AlScB4 (No. 55)
functional: DFT (r2SCAN)
enthalpy of formation: -0.54 eV per atom

GaCu2Li (No. 225)
functional: DFT (r2SCAN)
enthalpy of formation: -0.19 eV per atom

SnCsAs (No. 31)
functional: DFT (r2SCAN)
enthalpy of formation: -0.44 eV per atom

Pt2KB2 (No. 139)
functional: DFT (r2SCAN)
enthalpy of formation: -0.11 eV per atom

Be2CdBr6 (No. 25)
functional: rev-vdW-DF2
enthalpy of formation: -0.93 eV per atom

1T-tantalum carbosulfide
functional: DFT (r2SCAN)
enthalpy of formation: -1.06 eV per atom

SbSF (No. 62)
functional: rev-vdW-DF2
enthalpy of formation: -1.15 eV per atom

AlHS2 (P21)
functional: DFT (r2SCAN)
enthalpy of formation: -0.81 eV per atom